DFT results

1. 4H-SiC (space group P63mc), Be on Si's site next to vanadium (V, which isn't a vacancy) on Si's site, 4H polytype, charge -2, spin 1/2, on the hexagonal site of Si and the quasi-cubic site of Si, about Cs symmetry, nucleus: Be with 4 C at 1.88 to 1.96 Å, part of the defect, 2.9 Å from the atom with the most spin: DD-PBE0 on HSE06 geometries isotropic ⁹Be hyperfine coupling a 0.65 MHz, axial ⁹Be hyperfine coupling b (A∥ = a + 2b) -0.41 MHz, quadrupole coupling eQVzz/h of ⁹Be 0.48 MHz, net spin on the atom (in its Voronoi cell) -0.005 electrons